Computed values

Mg₃Si₂Te₆ [R-3] by G₀W₀@r2SCAN (with r2SCAN's spin-orbit coupling added) → calculated lowest direct energy gap at the G0W0 level including spin–orbit interaction 2.37 eV, calculated offset of the smallest direct gap above the band gap in G0W0 with SOC 0.00 eV
In₂PtSe₄ [I4/m] by G₀W₀@r2SCAN (with r2SCAN's spin-orbit coupling added) → calculated lowest direct energy gap at the G0W0 level including spin–orbit interaction 2.61 eV, calculated offset of the smallest direct gap above the band gap in G0W0 with SOC 0.25 eV
Li4MgTe3 [R-3m] by G₀W₀@r2SCAN (with r2SCAN's spin-orbit coupling added) → calculated lowest direct energy gap at the G0W0 level including spin–orbit interaction 3.90 eV, calculated offset of the smallest direct gap above the band gap in G0W0 with SOC 0.44 eV
chalcopyrite ZnSiN₂ by G₀W₀@r2SCAN (with r2SCAN's spin-orbit coupling added) → calculated lowest direct energy gap at the G0W0 level including spin–orbit interaction 5.31 eV, calculated offset of the smallest direct gap above the band gap in G0W0 with SOC 0.18 eV
BN [P6₃mc] by G₀W₀@r2SCAN → calculated lowest direct energy gap at the G0W0 level including spin–orbit interaction 4.76 eV, calculated offset of the smallest direct gap above the band gap in G0W0 with SOC 0.00 eV
SnBaTl₂Te₄ [Pnma] by G₀W₀@r2SCAN (with r2SCAN's spin-orbit coupling added) → calculated lowest direct energy gap at the G0W0 level including spin–orbit interaction 1.55 eV, calculated offset of the smallest direct gap above the band gap in G0W0 with SOC 0.07 eV
ZrO2 [Pca21] by G₀W₀@r2SCAN (with r2SCAN's spin-orbit coupling added) → calculated lowest direct energy gap at the G0W0 level including spin–orbit interaction 5.97 eV, calculated offset of the smallest direct gap above the band gap in G0W0 with SOC 0.17 eV
VBa₂N₃ [Cmce] by G₀W₀@r2SCAN (with r2SCAN's spin-orbit coupling added) → calculated lowest direct energy gap at the G0W0 level including spin–orbit interaction 2.57 eV, calculated offset of the smallest direct gap above the band gap in G0W0 with SOC 0.00 eV
CaTeO3 [Pnma] by G₀W₀@r2SCAN (with r2SCAN's spin-orbit coupling added) → calculated lowest direct energy gap at the G0W0 level including spin–orbit interaction 5.67 eV, calculated offset of the smallest direct gap above the band gap in G0W0 with SOC 0.09 eV
BPO3 [R3] by G₀W₀@r2SCAN → calculated lowest direct energy gap at the G0W0 level including spin–orbit interaction 7.79 eV, calculated offset of the smallest direct gap above the band gap in G0W0 with SOC 0.61 eV
SnCa₂GeTe₄ [Cm] by G₀W₀@r2SCAN (with r2SCAN's spin-orbit coupling added) → calculated lowest direct energy gap at the G0W0 level including spin–orbit interaction 0.70 eV, calculated offset of the smallest direct gap above the band gap in G0W0 with SOC 0.00 eV
In₄Te₇Se₃ [Pm] by G₀W₀@r2SCAN (with r2SCAN's spin-orbit coupling added) → calculated lowest direct energy gap at the G0W0 level including spin–orbit interaction 1.81 eV, calculated offset of the smallest direct gap above the band gap in G0W0 with SOC 0.04 eV
GeSi₂O₆ [P3₂] by G₀W₀@r2SCAN (with r2SCAN's spin-orbit coupling added) → calculated lowest direct energy gap at the G0W0 level including spin–orbit interaction 8.40 eV, calculated offset of the smallest direct gap above the band gap in G0W0 with SOC 0.00 eV
TlIO₃ [R3m] by G₀W₀@r2SCAN (with r2SCAN's spin-orbit coupling added) → calculated lowest direct energy gap at the G0W0 level including spin–orbit interaction 4.16 eV, calculated offset of the smallest direct gap above the band gap in G0W0 with SOC 0.00 eV
Sr₄Sb₂Se [I-42d] by G₀W₀@r2SCAN (with r2SCAN's spin-orbit coupling added) → calculated lowest direct energy gap at the G0W0 level including spin–orbit interaction 2.01 eV, calculated offset of the smallest direct gap above the band gap in G0W0 with SOC 0.00 eV
HfZrO4 [Pmma] by G₀W₀@r2SCAN (with r2SCAN's spin-orbit coupling added) → calculated lowest direct energy gap at the G0W0 level including spin–orbit interaction 6.38 eV, calculated offset of the smallest direct gap above the band gap in G0W0 with SOC 0.00 eV
SrAl2C2 [P-3m1] by G₀W₀@r2SCAN (with r2SCAN's spin-orbit coupling added) → calculated lowest direct energy gap at the G0W0 level including spin–orbit interaction 2.26 eV, calculated offset of the smallest direct gap above the band gap in G0W0 with SOC 1.00 eV
GeS₂ [I-42d] by G₀W₀@r2SCAN (with r2SCAN's spin-orbit coupling added) → calculated lowest direct energy gap at the G0W0 level including spin–orbit interaction 4.26 eV, calculated offset of the smallest direct gap above the band gap in G0W0 with SOC 0.04 eV
BeZnS₂ [I-42d] by G₀W₀@r2SCAN (with r2SCAN's spin-orbit coupling added) → calculated lowest direct energy gap at the G0W0 level including spin–orbit interaction 4.71 eV, calculated offset of the smallest direct gap above the band gap in G0W0 with SOC 0.00 eV
Ca₃As₂O₆ [P2₁/c] by G₀W₀@r2SCAN (with r2SCAN's spin-orbit coupling added) → calculated lowest direct energy gap at the G0W0 level including spin–orbit interaction 6.00 eV, calculated offset of the smallest direct gap above the band gap in G0W0 with SOC 0.02 eV
HfRa₂O₄ [Pbam] by G₀W₀@r2SCAN (with r2SCAN's spin-orbit coupling added) → calculated lowest direct energy gap at the G0W0 level including spin–orbit interaction 4.64 eV, calculated offset of the smallest direct gap above the band gap in G0W0 with SOC 0.21 eV
ScBiSr₂O₆ [P2₁/c] by G₀W₀@r2SCAN (with r2SCAN's spin-orbit coupling added) → calculated lowest direct energy gap at the G0W0 level including spin–orbit interaction 4.36 eV, calculated offset of the smallest direct gap above the band gap in G0W0 with SOC 0.05 eV
PtTl₂SiS₄ [I4/mcm] by G₀W₀@r2SCAN (with r2SCAN's spin-orbit coupling added) → calculated lowest direct energy gap at the G0W0 level including spin–orbit interaction 1.59 eV, calculated offset of the smallest direct gap above the band gap in G0W0 with SOC 0.67 eV
MgI₂ [P4₂/mnm] by G₀W₀@r2SCAN (with r2SCAN's spin-orbit coupling added) → calculated lowest direct energy gap at the G0W0 level including spin–orbit interaction 4.10 eV, calculated offset of the smallest direct gap above the band gap in G0W0 with SOC 0.00 eV